crystal; system; theory; remark; result
solid Cu(C15H21N2)2 (C15H21N2 has SMILES CN=C(C=C(C)[N-]CC(C)C)c1ccccc1); molecular crystal, space group C2/c, 2 formula units per primitive cell; rev-vdW-DF2; "this method missed its lab check on differences between like compounds; this functional's sublimation energies depend on the pseudopotentials"; "static sublimation energy (no vibrations) 178.0 kJ/mol; sublimation enthalpy at 298 K 171.4 kJ/mol; energy to separate the crystal into unrelaxed molecules 189.5 kJ/mol; energy change of a free molecule on relaxing from its shape in the crystal -11.6 kJ/mol"
the sublimation Ga2(C5H8N3)2(Me)4(s) → Ga2(C5H8N3)2(Me)4(g) (C5H8N3 has SMILES C1CN2CC[N-]C2=N1); molecular crystal, space group P-1, 2 formula units per primitive cell, hypothetical packing copied from the Al analogue, an ordered model of a disordered crystal; rev-vdW-DF2; "this method missed its lab check on differences between like compounds; this functional's sublimation energies depend on the pseudopotentials"; "static sublimation energy (no vibrations) 144.3 kJ/mol; sublimation enthalpy at 298 K (estimated as the static energy minus 2RT) 139.4 kJ/mol; energy to separate the crystal into unrelaxed molecules 156.1 kJ/mol; energy change of a free molecule on relaxing from its shape in the crystal -11.8 kJ/mol"